Sc$_{2}$Hf (space group Cm, monoclinic) was studied in r2SCAN meta-GGA, where its mean atoms-in-molecules (AIM) basin volume for Sc equals 18.6 Å³ and its mean atoms-in-molecules (AIM) basin volume for Hf equals 33.9 Å³.
ordered In$_{0.5}$Ga$_{0.5}$F$_{3}$ (space group P$\bar{3}$1c, trigonal) was studied in r2SCAN meta-GGA, where its mean atoms-in-molecules (AIM) basin volume for In equals 11.1 Å³, its mean atoms-in-molecules (AIM) basin volume for Ga equals 6.4 Å³ and its mean atoms-in-molecules (AIM) basin volume for F equals 13.8 Å³.
BaGa$_{4}$Sn$_{12}$ (space group Im$\bar{3}$, cubic) was studied in r2SCAN meta-GGA, where its mean atoms-in-molecules (AIM) basin volume for Ba equals 29.3 Å³, its mean atoms-in-molecules (AIM) basin volume for Ga equals 20.9 Å³ and its mean atoms-in-molecules (AIM) basin volume for Sn equals 29.8 Å³.
Within r2SCAN meta-GGA, Rb3TlTe2O8 (space group P-3m1) is found to have a mean atoms-in-molecules (AIM) basin volume for Rb of 27.4 Å³, a mean atoms-in-molecules (AIM) basin volume for Tl of 26.8 Å³, a mean atoms-in-molecules (AIM) basin volume for Te of 13.2 Å³ and a mean atoms-in-molecules (AIM) basin volume for O of 19.7 Å³.